a learned potential, at 300 K with vibrations, on a structure that the potential relaxed and DFT didn't predicts that MoZn₉ (R-3m, no. 166) has a finite-temperature volume V at 300 K (MLIP, vibrations included) of 14.86 Å³/atom.

DFT-PBEsol gives CaCuZn (Pnma, no. 62) a mean atomic volume of 19 Å³/atom.

DFT-HSE06 gives Ba2ZrTiO6 (P4mm) a mean atomic volume of 14 Å³/atom.

r²SCAN+rVV10 gives ZrGeTe₃Se (C2/m, no. 12) a total magnetic moment per atom of 0.0 μB/atom.

r²SCAN+rVV10 gives double perovskite Cs₂NaYCl₆ a min. optical phonon freq. (Γ point) of 24 cm^-1, a max. Gamma-point phonon frequency (incl. LO/TO splitting) of 314 cm^-1 and a mean polar phonon frequency of 75 cm^-1.

r²SCAN+rVV10 predicts that LaThN₂Br (C2/m, no. 12) has a lowest directional κ_L at 300 K (r2SCAN+vdW) of 2.58 W/m·K, a relative coherence contribution to the lattice thermal conductivity at 300 K (BTE, r2SCAN) of 2 %, a mean phonon Γ/ω (r2SCAN+vdW, 300 K) of 1.0 %, a lattice thermal conductivity anisotropy κ_max/κ_min at 300 K (dispersion-corrected r2SCAN) of 4.2, a phonon MFP at 50% of cumulative κ_L at 300 K from the Boltzmann transport equation with r2SCAN of 42.3 nm and an isotopically pure average lattice thermal conductivity at 300 K (r2SCAN, BTE) of 7.03 W/m·K.

r²SCAN, for the best-conducting or the mean polarisation gives MgAg₅Zn₄ (P2₁, no. 4) a lowest plasmon energy (best-conducting or mean polarization) of 8.44 eV.

DFT-r2SCAN predicts that Ba₂SiTe₄ (P2₁/m, no. 11) has a formation energy per atom of -1.2 eV atom⁻¹.

QSGW with the vertex predicts that LiBeP (P4/nmm, no. 129) has an E_g (QSGW with vertex corrections) of 2.19 eV and a lowest direct QP bandgap (QSGW incl. vertex correction) of 2.62 eV.

DFT-r2SCAN gives Li₅Au₅Zn₆In₄ (I-4, no. 82) a mass density of 9.55 g/cm³, an energy relative to competing phases of 28 meV/atom, an energy of cohesion of 2.53 eV atom⁻¹ and a density of states at the Fermi level of 0.20 per eV per atom.

DFT-r2SCAN gives RbLiCl₂ (P3₁21, no. 152) an ε_∞ of 2.23, a min. optical phonon freq. (Γ point) of 56 cm^-1, a max. Gamma-point phonon frequency (incl. LO/TO splitting) of 428 cm^-1 and a mean polar phonon frequency of 98 cm^-1.

DFT-r2SCAN gives PtCdIn (R-3m) a total magnetic moment per atom of 0.0 μB/atom.